Calculated properties

DFT (PBEsol) predicts that In2AsP in P-4m2 (+2.4% biaxial strain in the (001) plane, other dimensions held) has an energy relative to the unstrained structure of 11.83 meV per atom and an average of the two in-plane principal stresses (tension taken as positive) of 2.829 GPa.

DFT (PBE) predicts that Nb3WO8 in #10 (under uniaxial strain of -1% in the [010] direction) (remark: doubtful) has an energy relative to the unstrained structure of 0.733 meV per atom.

PBE+D3(BJ) predicts that Mg2ZnCl6 in #12 (under biaxial strain of +1% in the (100) plane) has an energy relative to the unstrained structure of 0.468 meV per atom and an average of the two in-plane principal stresses (tension taken as positive) of 0.474 GPa.

rigid-ion Morse (force field) gives Ba2SnTiO6 in P4/mmm (+0.5% uniaxial strain along [100]) an energy relative to the unstrained structure of 0.183 meV per atom and a uniaxial normal stress (compression negative) of 0.868 GPa.

non-SCC DFTB (tight binding) predicts that SiO2 in #182 (under biaxial strain of -0.75% in the (11-20) plane) has an energy relative to the unstrained structure of 0.972 meV per atom and an average of the two in-plane principal stresses (tension taken as positive) of -1.402 GPa.

MACE-MPA-0 (machine-learned potential) predicts that rock-salt SrTe in Fm-3m (-0.8% biaxial strain in the (001) plane) has an energy relative to the unstrained structure of 1.376 meV per atom and an average of the two in-plane principal stresses (tension taken as positive) of -0.743 GPa.

CHGNet 0.3.0 (machine-learned potential) predicts that γ′-TaCo3 (under biaxial strain of +1.5% in the (110) plane) has an energy relative to the unstrained structure of 4.804 meV per atom and an average of the two in-plane principal stresses (tension taken as positive) of 4.082 GPa.

DFT (PBE) predicts that CuGaAsBr in #24 (under uniaxial strain of -2.25% in the [100] direction, other dimensions fixed) has an energy relative to the unstrained structure of 2.322 meV per atom and a uniaxial normal stress (compression negative) of -1.300 GPa.

DFT (PBEsol) predicts that Ti4AlN3 in #194 (under biaxial strain of +2% in the (0001) plane) has an energy relative to the unstrained structure of 12.53 meV per atom and an average of the two in-plane principal stresses (tension taken as positive) of 8.785 GPa.

PET-OMat-S (machine-learned potential) predicts that tetragonal PbTiO3 in #99 (under uniaxial strain of +2.4% in the [100] direction, other dimensions fixed) has an energy relative to the unstrained structure of 4.234 meV per atom and a uniaxial normal stress (compression negative) of 3.916 GPa.

MACE-MPA-0 (machine-learned potential) gives Mg3FeSi2O8 in #26 (under biaxial strain of +1% in the (001) plane) an energy relative to the unstrained structure of 1.673 meV per atom and an average of the two in-plane principal stresses (tension taken as positive) of 2.429 GPa.

MACE-MPA-0 (machine-learned potential) predicts that PtNi5 in #65 (under uniaxial strain of -2% in the [001] direction) has an energy relative to the unstrained structure of 2.303 meV per atom and a uniaxial normal stress (compression negative) of -3.058 GPa.

MACE-MPA-0 (machine-learned potential) gives HfSn2SiO8 in Cmmm (+3% biaxial strain in the (001) plane) an energy relative to the unstrained structure of 18.85 meV per atom and an average of the two in-plane principal stresses (tension taken as positive) of 8.289 GPa.

B3LYP predicts that ordered In0.25Ga0.75Sb in #215 (under biaxial strain of -0.75% in the (111) plane) (remark: doubtful: it includes the strain energy of another functional's geometry) has an energy relative to the unstrained structure of 4.008 meV per atom.

DFT (PBE) predicts that In2Ga2SeTe3 in #42 (under uniaxial strain of +4.5% in the [010] direction) has an energy relative to the unstrained structure of 4.796 meV per atom and a uniaxial normal stress (compression negative) of 1.106 GPa.

Tersoff (force field) gives ordered Ge0.25Si0.75 in #156 (under uniaxial strain of +1.6% in the [0001] direction) an energy relative to the unstrained structure of 2.686 meV per atom and a uniaxial normal stress (compression negative) of 2.604 GPa.

PET-OMat-S (machine-learned potential) gives SnSi2O6 in #21 (under biaxial strain of +3% in the (001) plane) an energy relative to the unstrained structure of 8.269 meV per atom and an average of the two in-plane principal stresses (tension taken as positive) of 2.651 GPa.

PET-OMat-S (machine-learned potential) gives Pt2Ni3Cu5 in C2/m (+3% uniaxial strain along [100], other dimensions held) an energy relative to the unstrained structure of 9.895 meV per atom and a uniaxial normal stress (compression negative) of 8.145 GPa.

MACE-MPA-0 (machine-learned potential) predicts that Ta2NbV3N6 in #174 (under biaxial strain of +1% in the (0001) plane) has an energy relative to the unstrained structure of 3.191 meV per atom and an average of the two in-plane principal stresses (tension taken as positive) of 4.752 GPa.

PET-OMat-S+D3(BJ) (machine-learned potential) gives hexagonal CdSe (under uniaxial strain of -0.5% in the [0001] direction) an energy relative to the unstrained structure of 0.125 meV per atom and a uniaxial normal stress (compression negative) of -0.282 GPa.

DFT (PBEsol) gives K2PO3F in Pnma (+2.4% uniaxial strain along [100]) an energy relative to the unstrained structure of 0.785 meV per atom and a uniaxial normal stress (compression negative) of 0.853 GPa.

SevenNet-0 (machine-learned potential) gives TaNbAsP in #44 (under biaxial strain of -3.6% in the (010) plane) an energy relative to the unstrained structure of 24.18 meV per atom and an average of the two in-plane principal stresses (tension taken as positive) of -6.626 GPa.

PW91 gives Li2CaGeO4 in #121 (under biaxial strain of -0.5% in the (001) plane) an energy relative to the unstrained structure of 0.238 meV per atom and an average of the two in-plane principal stresses (tension taken as positive) of -0.685 GPa.

MACE-MPA-0 (machine-learned potential) gives In2AlAsSb2 in P3m1 (+1.6% biaxial strain in the (0001) plane, other dimensions held) an energy relative to the unstrained structure of 5.134 meV per atom and an average of the two in-plane principal stresses (tension taken as positive) of 1.577 GPa.

PET-OMAD-S (machine-learned potential) predicts that SbPO5 in C2/c (+3.6% shear strain between [010] and [100]) has an energy relative to the unstrained structure of 2.431 meV per atom and a shear stress component of 1.710 GPa.

SevenNet-l3i5 (machine-learned potential) gives ordered Hf0.2Ti0.8N in #166 (under uniaxial strain of +0.75% in the [11-20] direction) an energy relative to the unstrained structure of 0.558 meV per atom and a uniaxial normal stress (compression negative) of 2.369 GPa.

PET-MAD-S 1.6 (machine-learned potential) gives ordered Si0.5Ge0.5 in #40 (under uniaxial strain of +1.6% in the [100] direction) an energy relative to the unstrained structure of 2.037 meV per atom and a uniaxial normal stress (compression negative) of 1.895 GPa.

GFN1-xTB (tight binding) gives ordered AlAs0.75Sb0.25 in #160 (under biaxial strain of +2% in the (0001) plane) an energy relative to the unstrained structure of 6.525 meV per atom and an average of the two in-plane principal stresses (tension taken as positive) of 2.241 GPa.

GFN1-xTB (tight binding) predicts that GaAlP2 in R3m (+2% biaxial strain in the (11-20) plane) has an energy relative to the unstrained structure of 7.617 meV per atom and an average of the two in-plane principal stresses (tension taken as positive) of 2.723 GPa.

DFT (PBEsol) gives Sr2HfTiO6 in #123 (under uniaxial strain of +2.4% in the [001] direction) an energy relative to the unstrained structure of 6.611 meV per atom and a uniaxial normal stress (compression negative) of 6.893 GPa.

GFN1-xTB (tight binding) predicts that zinc-blende InAs in #216 (-3% (001) biaxial strain, out-of-plane dimension fixed) has an energy relative to the unstrained structure of 18.95 meV per atom and an average of the two in-plane principal stresses (tension taken as positive) of -3.875 GPa.

MACE-MPA-0 (machine-learned potential) predicts that ordered TiSi0.75Ge0.25 in #69 (under uniaxial strain of -2.4% in the [001] direction) has an energy relative to the unstrained structure of 1.363 meV per atom and a uniaxial normal stress (compression negative) of -1.109 GPa.